r²SCAN predicts that an O atom (bonded to 3 In and 1 Ga at 1.87 to 2.36 Å) in indium gallium oxide (amorphous, 3 In per 1 Ga) (quenched structure 8, no defects) (remark: such values missed their lab check; a learned potential made the glass; the sign means little, as η is near 1) has a quadrupole coupling C_Q of ¹⁷O of 1.91 MHz and a field-gradient asymmetry η of 0.91.
HSE06 on r2SCAN geometries gives an O atom (bonded to 2 In and 1 Zn at 1.89 to 2.09 Å) in amorphous indium gallium zinc oxide with an atomic ratio of In:Ga:Zn = 3:1:1 (quenched structure 8, no defects) (remark: such values missed their lab check; a learned potential made the glass) a quadrupole coupling C_Q of ¹⁷O of 4.67 MHz.
HSE06 on r2SCAN geometries gives an O atom (bonded to 3 Ga; 3.46 Å from the defect) at interstitial H (charge +1; as a hydroxyl; nearest metals Ga at 2.4 Å, Ga at 2.5 Å, Ga at 2.6 Å, Ga at 3.0 Å and Ga at 3.4 Å) in indium gallium oxide (amorphous, 1 In per 5 Ga) (remark: such values missed their lab check; a learned potential made the glass) a quadrupole coupling C_Q of ¹⁷O of 5.82 MHz.
LAK on r2SCAN geometries gives an O atom (bonded to 2 In and 1 Ga; 3.41 Å from the defect) at an O vacancy holding one H (charge -1; as H on metal; the missing O was bonded to 1 In, 2 Ga and 1 Zn; nearest metals Ga at 1.8 Å, Ga at 2.2 Å, In at 2.5 Å, Ga at 3.0 Å and Zn at 3.2 Å) in amorphous In-Ga-Zn oxide (In:Ga:Zn = 3:2:1) (remark: such values missed their lab check; a learned potential made the glass; it may ionize in a larger cell; metals trap two of the electrons, and in HSE06 such forms are almost never as stable as charge +1; includes a lasting rearrangement of the glass) a quadrupole coupling C_Q of ¹⁷O of 4.80 MHz.
LAK on r2SCAN geometries gives an O atom (bonded to 1 In and 3 Ga; to 1 In and 2 Ga without the defect; 3.87 Å from the defect) at an O vacancy (charge 0; the missing O was bonded to 1 In and 2 Ga; nearest metals In at 1.6 Å, Ga at 1.7 Å, Ga at 2.4 Å, Ga at 3.2 Å and Ga at 3.7 Å) in indium gallium oxide (amorphous, 1 In per 2 Ga) (remark: such values missed their lab check; a learned potential made the glass) a quadrupole coupling C_Q of ¹⁷O of 2.51 MHz.
r²SCAN gives an O atom (bonded to 3 Ga; 3.09 Å from the defect) at an O vacancy (charge +2; the missing O was bonded to 3 Ga; nearest metals Ga at 2.4 Å, Ga at 2.5 Å, Ga at 2.7 Å, Ga at 3.1 Å and Ga at 3.7 Å) in Ga2O3 (amorphous) (remark: such values missed their lab check; a learned potential made the glass; includes a lasting rearrangement of the glass) a quadrupole coupling C_Q of ¹⁷O of 6.56 MHz and a field-gradient asymmetry η of 0.28.
LAK on r2SCAN geometries gives an O atom (bonded to 3 In; 2.12 Å from the defect) at interstitial H (charge +1; as a hydroxyl; nearest metals Zn at 2.4 Å, In at 2.6 Å, In at 2.8 Å, In at 2.8 Å and In at 3.4 Å) in indium zinc oxide (amorphous, 2 In per 1 Zn) (remark: such values missed their lab check; a learned potential made the glass; includes a lasting rearrangement of the glass) a quadrupole coupling C_Q of ¹⁷O of 2.38 MHz.
LAK on r2SCAN geometries gives an O atom (bonded to 3 In and 1 Zn; 2.74 Å from the defect) at an O vacancy (charge 0; the missing O was bonded to 2 In, 1 Ga and 1 Zn; nearest metals Zn at 1.6 Å, Ga at 1.7 Å, In at 2.4 Å, In at 2.6 Å and In at 3.5 Å) in amorphous indium gallium zinc oxide with an atomic ratio of In:Ga:Zn = 2:3:1 (remark: such values missed their lab check; a learned potential made the glass) a quadrupole coupling C_Q of ¹⁷O of -4.38 MHz.
r²SCAN gives an O atom (bonded to 4 In; 2.71 Å from the defect) at an O vacancy (charge +2; the missing O was bonded to 4 In; nearest metals In at 2.2 Å, In at 2.6 Å, In at 2.7 Å, In at 2.8 Å and In at 3.6 Å) in In2O3 (amorphous) (remark: such values missed their lab check; a learned potential made the glass; includes a lasting rearrangement of the glass) a quadrupole coupling C_Q of ¹⁷O of 2.79 MHz and a field-gradient asymmetry η of 0.58.
r²SCAN predicts that an O atom (bonded to 1 In and 3 Ga at 1.93 to 2.26 Å) in amorphous indium gallium zinc oxide with an atomic ratio of In:Ga:Zn = 1:2:1 (quenched structure 6, no defects) (remark: such values missed their lab check; a learned potential made the glass) has a quadrupole coupling C_Q of ¹⁷O of 2.15 MHz and a field-gradient asymmetry η of 0.76.
r²SCAN predicts that an O atom (bonded to 1 In and 3 Zn; to 1 In and 2 Zn without the defect; 3.78 Å from the defect) at an O vacancy holding one H (charge -1; as H on metal; the missing O was bonded to 2 Ga and 1 Zn; nearest metals Ga at 1.5 Å, Ga at 1.7 Å, Zn at 2.3 Å, Ga at 3.2 Å and Ga at 3.3 Å) in amorphous indium gallium zinc oxide with an atomic ratio of In:Ga:Zn = 1:3:2 (remark: such values missed their lab check; a learned potential made the glass; metals trap two of the electrons, and in HSE06 such forms are almost never as stable as charge +1) has a quadrupole coupling C_Q of ¹⁷O of -2.70 MHz and a field-gradient asymmetry η of 0.56.
LAK on r2SCAN geometries predicts that an O atom (bonded to 3 In and 1 Ga; 3.85 Å from the defect) at an O vacancy holding one H (charge -1; as H on metal; the missing O was bonded to 1 In, 1 Ga and 1 Zn; nearest metals Zn at 1.7 Å, In at 2.0 Å, Ga at 2.6 Å, Ga at 3.4 Å and Ga at 3.6 Å) in a-InGaZnO4 (cooling rate 3 K/ps) (remark: such values missed their lab check; a learned potential made the glass; metals trap two of the electrons, and in HSE06 such forms are almost never as stable as charge +1) has a quadrupole coupling C_Q of ¹⁷O of 1.73 MHz.
r²SCAN gives an O atom (bonded to 2 In and 1 Zn; 2.70 Å from the defect) at an O vacancy (charge +2; the missing O was bonded to 1 In, 1 Ga and 1 Zn; nearest metals Zn at 1.8 Å, Ga at 2.0 Å, In at 2.6 Å, In at 3.3 Å and In at 3.4 Å) in amorphous indium gallium zinc oxide with an atomic ratio of In:Ga:Zn = 3:1:2 (remark: such values missed their lab check; a learned potential made the glass; the structure isn't a minimum in HSE06) a quadrupole coupling C_Q of ¹⁷O of 5.24 MHz and a field-gradient asymmetry η of 0.14.
LAK on r2SCAN geometries predicts that an O atom (bonded to 1 Ga and 2 Zn; 2.82 Å from the defect) at an O vacancy holding one H (charge -1; as H on metal; the missing O was bonded to 1 Ga and 2 Zn; nearest metals Zn at 1.6 Å, Ga at 1.7 Å, Zn at 2.1 Å, Zn at 3.2 Å and Ga at 3.3 Å) in amorphous indium gallium zinc oxide with an atomic ratio of In:Ga:Zn = 1:1:2 (remark: such values missed their lab check; a learned potential made the glass; it may ionize in a larger cell; metals trap two of the electrons, and in HSE06 such forms are almost never as stable as charge +1) has a quadrupole coupling C_Q of ¹⁷O of -2.42 MHz.
r²SCAN predicts that an O atom (bonded to 4 Zn; 3.15 Å from the defect) at an O vacancy holding one H (charge -1; as H on metal; the missing O was bonded to 5 Zn; nearest metals Zn at 2.0 Å, Zn at 2.0 Å, Zn at 2.2 Å, Zn at 2.4 Å and Zn at 2.5 Å) in gallium zinc oxide (amorphous, 1 Ga per 5 Zn) (remark: such values missed their lab check; a learned potential made the glass; it may ionize in a larger cell; metals trap two of the electrons, and in HSE06 such forms are almost never as stable as charge +1) has a quadrupole coupling C_Q of ¹⁷O of -3.43 MHz and a field-gradient asymmetry η of 0.68.
HSE06 on r2SCAN geometries gives an O atom (bonded to 3 Ga; 3.63 Å from the defect) at an O vacancy holding one H (charge -1; as H on metal; the missing O was bonded to 2 Ga and 1 Zn; nearest metals Zn at 1.6 Å, Ga at 1.7 Å, Ga at 1.9 Å, Ga at 3.2 Å and Ga at 3.2 Å) in amorphous indium gallium zinc oxide with an atomic ratio of In:Ga:Zn = 1:4:1 (remark: such values missed their lab check; a learned potential made the glass; metals trap two of the electrons, and in HSE06 such forms are almost never as stable as charge +1) a quadrupole coupling C_Q of ¹⁷O of 5.44 MHz.
HSE06 on r2SCAN geometries predicts that an O atom (bonded to 3 In; 2.97 Å from the defect) at an O vacancy holding one H (charge -1; as H on metal; the missing O was bonded to 2 In and 1 Ga; nearest metals Ga at 1.5 Å, In at 2.0 Å, In at 2.6 Å, In at 3.2 Å and Ga at 3.2 Å) in amorphous In-Ga oxide (In:Ga = 2:1) (remark: such values missed their lab check; a learned potential made the glass; it may ionize in a larger cell; metals trap two of the electrons, and in HSE06 such forms are almost never as stable as charge +1) has a quadrupole coupling C_Q of ¹⁷O of 4.89 MHz.
r²SCAN predicts that an O atom (bonded to 2 Ga and 1 Zn at 1.81 to 1.98 Å) in gallium zinc oxide (amorphous, 5 Ga per 1 Zn) (quenched structure 6, no defects) (remark: such values missed their lab check; a learned potential made the glass) has a quadrupole coupling C_Q of ¹⁷O of 4.74 MHz and a field-gradient asymmetry η of 0.25.
LAK on r2SCAN geometries gives an O atom (bonded to 1 In and 2 Ga; 3.65 Å from the defect) at an O vacancy holding one H (charge -1; as H on metal; the missing O was bonded to 4 In; nearest metals In at 2.0 Å, In at 2.1 Å, In at 2.3 Å, In at 2.4 Å and In at 3.8 Å) in indium gallium oxide (amorphous, 1 In per 1 Ga) (remark: such values missed their lab check; a learned potential made the glass; it may ionize in a larger cell; metals trap two of the electrons, and in HSE06 such forms are almost never as stable as charge +1) a quadrupole coupling C_Q of ¹⁷O of 3.29 MHz.
LAK on r2SCAN geometries gives an O atom (bonded to 1 In and 3 Zn; 3.22 Å from the defect) at an O vacancy holding two H (charge +2; as one H on metal and a hydroxyl; the missing O was bonded to 1 In and 3 Zn; nearest metals Zn at 1.7 Å, In at 1.9 Å, Zn at 2.2 Å, Zn at 2.7 Å and In at 3.3 Å) in indium zinc oxide (amorphous, 1 In per 2 Zn) (remark: such values missed their lab check; a learned potential made the glass) a quadrupole coupling C_Q of ¹⁷O of 2.11 MHz.
r²SCAN predicts that an O atom (bonded to 1 In, 1 Ga and 1 Zn at 1.82 to 2.16 Å) in amorphous indium gallium zinc oxide with an atomic ratio of In:Ga:Zn = 5:1:6 (quenched structure 6, no defects) (remark: such values missed their lab check; a learned potential made the glass) has a quadrupole coupling C_Q of ¹⁷O of 3.10 MHz and a field-gradient asymmetry η of 0.56.
HSE06 on r2SCAN geometries gives an O atom (bonded to 2 In and 2 Zn; 2.83 Å from the defect) at an O vacancy (charge +2; the missing O was bonded to 2 In and 1 Zn; nearest metals Zn at 2.3 Å, In at 2.3 Å, In at 2.8 Å, In at 3.1 Å and In at 3.2 Å) in amorphous In-Ga-Zn oxide (In:Ga:Zn = 2:1:3) (remark: such values missed their lab check; a learned potential made the glass) a quadrupole coupling C_Q of ¹⁷O of 4.17 MHz.
HSE06 on r2SCAN geometries gives an O atom (bonded to 2 In and 2 Zn; 2.78 Å from the defect) at an O vacancy holding two H (charge 0; as two H on metals; the missing O was bonded to 1 In and 3 Zn; nearest metals In at 2.0 Å, Zn at 2.1 Å, Zn at 2.1 Å, Zn at 2.3 Å and In at 3.3 Å) in indium zinc oxide (amorphous, 1 In per 3 Zn) (remark: such values missed their lab check; a learned potential made the glass) a quadrupole coupling C_Q of ¹⁷O of 2.20 MHz.
LAK on r2SCAN geometries gives an O atom (bonded to 3 In; to 4 In without the defect; 3.15 Å from the defect) at an O vacancy holding one H (charge -1; as H on metal; the missing O was bonded to 3 In; nearest metals In at 1.7 Å, In at 1.9 Å, In at 2.3 Å, Zn at 3.0 Å and In at 3.8 Å) in indium zinc oxide (amorphous, 5 In per 1 Zn) (remark: such values missed their lab check; a learned potential made the glass; it may ionize in a larger cell; metals trap two of the electrons, and in HSE06 such forms are almost never as stable as charge +1) a quadrupole coupling C_Q of ¹⁷O of 3.70 MHz.
r²SCAN gives an O atom (bonded to 3 In; 3.69 Å from the defect) at interstitial H (charge -1; as H on metal; nearest metals In at 1.8 Å, In at 2.7 Å, Zn at 2.9 Å, In at 2.9 Å and Zn at 3.5 Å) in indium zinc oxide (amorphous, 1 In per 1 Zn) (remark: such values missed their lab check; a learned potential made the glass; the structure isn't a minimum in HSE06; usually not the lowest form at this charge) a quadrupole coupling C_Q of ¹⁷O of 5.72 MHz and a field-gradient asymmetry η of 0.36.
HSE06 on r2SCAN geometries predicts that an O atom (bonded to 4 In; 2.71 Å from the defect) at interstitial H (charge -1; as H on metal; nearest metals Zn at 1.7 Å, In at 1.9 Å, In at 2.7 Å, In at 3.3 Å and Ga at 3.3 Å) in amorphous indium gallium zinc oxide with an atomic ratio of In:Ga:Zn = 5:1:3 (remark: such values missed their lab check; a learned potential made the glass; usually not the lowest form at this charge) has a quadrupole coupling C_Q of ¹⁷O of 4.02 MHz.
LAK on r2SCAN geometries predicts that an O atom (bonded to 3 In; 2.91 Å from the defect) at an O vacancy (charge +2; the missing O was bonded to 4 In; nearest metals In at 2.1 Å, In at 2.2 Å, In at 2.5 Å, In at 2.6 Å and Zn at 3.4 Å) in amorphous indium gallium zinc oxide with an atomic ratio of In:Ga:Zn = 10:1:1 (remark: such values missed their lab check; a learned potential made the glass) has a quadrupole coupling C_Q of ¹⁷O of 3.03 MHz.
r²SCAN gives an O atom (bonded to 2 Ga and 1 Zn; 2.84 Å from the defect) at interstitial H (charge +1; as a hydroxyl; nearest metals Ga at 2.4 Å, Zn at 2.5 Å, Ga at 2.5 Å, Ga at 2.6 Å and Zn at 3.3 Å) in amorphous Ga-Zn oxide (Ga:Zn = 2:1) (remark: such values missed their lab check; a learned potential made the glass; the sign means little, as η is near 1) a quadrupole coupling C_Q of ¹⁷O of -4.24 MHz and a field-gradient asymmetry η of 0.91.
r²SCAN predicts that an O atom (bonded to 1 Ga and 2 Zn at 1.82 to 1.94 Å) in amorphous indium gallium zinc oxide with an atomic ratio of In:Ga:Zn = 1:3:6 (quenched structure 7, no defects) (remark: such values missed their lab check; a learned potential made the glass; the sign means little, as η is near 1) has a quadrupole coupling C_Q of ¹⁷O of -3.05 MHz and a field-gradient asymmetry η of 0.95.